Simulation summary

compound; space group; system; functional; Seebeck coefficient at 300 K (doping 1e+18 per cm³) [μV/K]; Seebeck coefficient at 300 K (doping 1e+19 per cm³) [μV/K]; Seebeck coefficient at 300 K (doping 1e+20 per cm³) [μV/K]; Seebeck coefficient at 300 K (doping 1e+21 per cm³) [μV/K]
strontium magnesium tungsten nitride Sr2MgWN4; Pmmn; p-type carriers; r2SCAN + spin-orbit coupling; 695; 497; 306; 139
low-temperature monoclinic bismuth phosphate; -; p-type carriers; HSE06 + spin-orbit coupling; 648; 450; 262; 124